formula, symmetry, method, result
cubic Li4Au3F12, Im-3, DFT-r2SCAN, on-site magnetic moment m_Au 0.18 Bohr magnetons; on-site magnetic moment m_F 0.03 Bohr magnetons
hexagonal Co5Pt, P-62m, DFT-r2SCAN, on-site magnetic moment m_Pt 0.40 Bohr magnetons
monoclinic KPu2SnCl8, P2/m, r2SCAN+U, on-site magnetic moment m_Pu 5.12 Bohr magnetons
monoclinic CoTi2Te4, C2/m, DFT-r2SCAN, on-site magnetic moment m_Co 1.65 Bohr magnetons; on-site magnetic moment m_Ti 0.66 Bohr magnetons
tetragonal Fe2Pd3Ag, P4/mmm, DFT-r2SCAN, on-site magnetic moment m_Fe 3.32 Bohr magnetons
monoclinic LiEuW2O8, P2/c, DFT-r2SCAN, on-site magnetic moment m_Eu 5.93 Bohr magnetons
Y4IrCl5, C2/m, r2SCAN+rVV10, on-site magnetic moment m_Ir -0.04 Bohr magnetons
monoclinic RbPb2PuBr8, P2/m, r2SCAN+rVV10, on-site magnetic moment m_Pu 4.80 Bohr magnetons
rhombohedral ScZr3Al8, R3m, DFT-r2SCAN, on-site magnetic moment m_Sc 0.07 Bohr magnetons
tetragonal Fr4NpO5, I4, r2SCAN+U, on-site magnetic moment m_Np 1.01 Bohr magnetons
Co2Ni3Ir, Cmmm, DFT-r2SCAN, on-site magnetic moment m_Co 2.09 Bohr magnetons; on-site magnetic moment m_Ir 0.83 Bohr magnetons
rhombohedral MnFe3Si4, R3, DFT-r2SCAN, on-site magnetic moment m_Mn 2.23 Bohr magnetons; on-site magnetic moment m_Fe 1.18 Bohr magnetons
orthorhombic Ti2TaW, Imma, DFT-r2SCAN, on-site magnetic moment m_W -0.03 Bohr magnetons
Co2Pt, C2/m, DFT-r2SCAN, on-site magnetic moment m_Pt 0.38 Bohr magnetons
orthorhombic Co3Rh, Pmmn, DFT-r2SCAN, on-site magnetic moment m_Rh 0.84 Bohr magnetons
trigonal RbNaAlF6, P312, DFT-r2SCAN, on-site magnetic moment m_F 0.16 Bohr magnetons
cubic HfFe4Ir, F-43m, DFT-r2SCAN, on-site magnetic moment m_Hf -0.36 Bohr magnetons; on-site magnetic moment m_Fe 2.69 Bohr magnetons; on-site magnetic moment m_Ir 0.81 Bohr magnetons
trigonal CaCePt2As2, P-3m1, DFT-r2SCAN, on-site magnetic moment m_Ce 0.86 Bohr magnetons
cubic Cs2AlF6, Fm-3m, DFT-r2SCAN, on-site magnetic moment m_F 0.16 Bohr magnetons
triclinic C30H24CuN6O10S2, P-1, r2SCAN+rVV10, on-site magnetic moment m_Cu 0.65 Bohr magnetons
Bi2CuMnSe5, Cmc21, r2SCAN+rVV10, on-site magnetic moment m_Cu -0.12 Bohr magnetons; on-site magnetic moment m_Mn 4.08 Bohr magnetons
hexagonal Ce3TaO6Br3, P63/m, r2SCAN+U, on-site magnetic moment m_Ce 0.65 Bohr magnetons
C20H22Cl2CuN2O2, P-1, r2SCAN+rVV10, on-site magnetic moment m_N 0.05 Bohr magnetons; on-site magnetic moment m_Cu 0.62 Bohr magnetons; on-site magnetic moment m_O 0.07 Bohr magnetons
orthorhombic W3MnB3, Cmcm, DFT-r2SCAN, on-site magnetic moment m_Mn 1.84 Bohr magnetons